N5 Ti4 (001) surface in I4/m, #87 / RPBE / DFT-RPBE H₂O adsorption energy -0.41 eV
Gd1 Ge1 W1 in P4/nmm, #129 / r²SCAN / formation enthalpy -0.41 eV atom⁻¹
MnP-type PdSi (111) surface / r²SCAN / surface energy per unit area 1.28 J m-2
Al4 La1 Mg1 in P6/mmm, #191 / r²SCAN / current spin polarization P (majority minus minority) 0.00 % / lowest plasma frequency ω_p along any direction 2.34 eV / ħω_p (largest principal component) 5.10 eV / product of bulk resistivity and electron mean free path 17.9 10⁻¹⁶ Ω m² / minimum ρλ over the transport axes 13.5 10⁻¹⁶ Ω m² / resistivity times electron mean free path along the axis where the product is largest 51.5 10⁻¹⁶ Ω m²
perovskite YRuO₃ / r²SCAN / formation enthalpy -2.44 eV atom⁻¹
S32 Sn1 Ti15 in R3̄m, #166 / r²SCANh / formation enthalpy -1.45 eV atom⁻¹
CaCu5-type NdPt₅ (112̄1) surface / the study of adsorption in BEEF-vdW (on RPBE's structures) / BEEF-vdW ensemble uncertainty in the O adsorption energy 0.25 eV
Ca2 Cu2 Hf1 S5 in C2/m, #12 / HSE06 / volume 21.6 Å³/atom
K2EuWO4(PO4) in Ibca / r²SCAN / equilibrium crystal shape (ECS) elongation 1.13 / equilibrium morphology flatness 2 / Wulff area fraction of the main facet family 48 % / weighted surface energy of the Wulff shape 0.385 J m-2 / formation energy of a 5-nanometer particle -2.612 eV atom⁻¹ / sphericity of the equilibrium crystal shape 0.78
Ba24 O72 Pt3 Si1 Ti20 in P3m1, #156 / r²SCAN / magnetic moment 0.00 μB/atom
C3 Y3 Zn1 (101) surface in Pmma, #51 / r²SCAN+D4 (remark: perhaps lowered by a distortion) / surface energy per unit area 1.31 J m-2
B19 MoRh / r²SCAN / rms electron velocity at the Fermi level 6.06 10⁵ m/s / a-axis plasma energy ħω_p 6.60 eV / ħω_p,b 7.68 eV / ω_p,c 6.55 eV
In1 Sb1 / HSE06+D3 / formation enthalpy -0.12 eV atom⁻¹ [lab value: formation enthalpy -30.5 kJ/mol (298.15 K)]
Se36 Ti1 W17 in P6̄m2, #187 / HSE06 / calculated E_gap 0.00 eV
T′-La₄Ni₃O₈ / r²SCAN+U / elastic shear modulus 60 GPa / Young modulus 159 GPa
Os3 Ta1 (110) surface in Pm3̄m, #221 / r²SCAN / surface energy per unit area 3.12 J m-2